HSE06 predicts that the Li$_{Ga}$-Al$_{Ga}$ associate in beta-Ga$_{2}$O$_{3}$ (#12) (charge 0, spin 1, on the Ga site with 4 O at a mean 1.84 Å and the Ga site with 6 O at a mean 2.00 Å, about C1 symmetry, nucleus: O with 1 Ga at 1.90 Å, 1 Al at 1.94 Å and 1 Li at 1.98 Å, 3.06 Å from the atom with the most spin) has an isotropic ¹⁷O hyperfine constant A$_{iso}$ of -29.1 MHz, a ¹⁷O dipolar hyperfine coupling T (A∥ = a$_{iso}$ + 2T) of -62.5 MHz, an oxygen-17 quadrupole coupling constant (QCC) of -12.6 MHz, a η$_{Q}$ of 0.52, a N↑ − N↓ in the atom's Voronoi cell of 0.815 electrons and a N$_{s}$↑ − N$_{s}$↓ in the atom's PAW sphere of 0.013 electrons.
DD-PBE0 on HSE06 geometries predicts that the Y$_{Zr}$-C$_{O}$ associate in monoclinic ZrO$_{2}$ (charge +2, spin 1/2, on the O site with 3 Zr at a mean 2.09 Å, about C1 symmetry, nucleus: O with 4 Zr at 2.13 to 2.32 Å, 2.59 Å from the atom with the most spin) has an isotropic ¹⁷O hyperfine constant A$_{iso}$ of -7.62 MHz, a ¹⁷O dipolar hyperfine coupling T (A∥ = a$_{iso}$ + 2T) of -2.26 MHz, an oxygen-17 quadrupole coupling constant (QCC) of -1.05 MHz and a N↑ − N↓ in the atom's Voronoi cell of 0.018 electrons.
HSE06 gives the point defect Ni$_{Al}$ in alpha-Al$_{2}$O$_{3}$ (charge 0, spin 1/2, about C1 symmetry, nucleus: O with 3 Al at 1.84 to 1.96 Å and 1 Ni at 2.01 Å, 2.01 Å from the atom with the most spin) an isotropic ¹⁷O hyperfine constant A$_{iso}$ of -43.9 MHz, a ¹⁷O dipolar hyperfine coupling T (A∥ = a$_{iso}$ + 2T) of -12.7 MHz, an oxygen-17 quadrupole coupling constant (QCC) of 2.68 MHz, a η$_{Q}$ of 0.46, a N↑ − N↓ in the atom's Voronoi cell of 0.066 electrons and a N$_{s}$↑ − N$_{s}$↓ in the atom's PAW sphere of 0.005 electrons.
HSE06 predicts that La on Hf's site in HfO2 (Pca21) (charge +2, spin 3/2, about C1 symmetry, nucleus: O with 1 O at 2.08 Å, 2 Hf at 2.09 to 2.11 Å and 1 La at 2.31 Å, 5.19 Å from the atom with the most spin) (remark: a lower, rearranged state exists; the ground state is unsure; the defect's images may have set the spin's place; the electron may be partly the host's own) has an isotropic ¹⁷O hyperfine constant A$_{iso}$ of -19.6 MHz, a ¹⁷O dipolar hyperfine coupling T (A∥ = a$_{iso}$ + 2T) of -28.9 MHz, an oxygen-17 quadrupole coupling constant (QCC) of -8.97 MHz, a η$_{Q}$ of 0.37, a N↑ − N↓ in the atom's Voronoi cell of 0.527 electrons and a N$_{s}$↑ − N$_{s}$↓ in the atom's PAW sphere of 0.011 electrons.